First-principles data

When the reaction O-H* + SiMe2(nOct)(NMe2) → O-SiMe2(nOct)* + HNMe2 (SiMe2(nOct)(NMe2) = (dimethylamino)dimethyl(octyl)silane) on methylated amorphous SiO2 (a model of SiOCH), with 2.8 Si-CH3 and 1.4 OH per nm² (2.90 nm² cell) is calculated with r2SCAN+rVV10 (remark: one patch of a glass that a learned potential made; the slab may have a lower form), the dTS(H–N) of the bond formed in the reaction is 1.03 Å, the dTS(Si–O) of the bond formed in the reaction is 2.31 Å, the dTS(O–H) of the bond cleaved in the reaction is 1.84 Å, the dTS(Si–N) of the bond cleaved in the reaction is 1.91 Å, the lower limit of the transition-state imaginary frequency is 65 1/cm and the ZPE correction to ETS (reference: separated reactants) is 0.17 eV.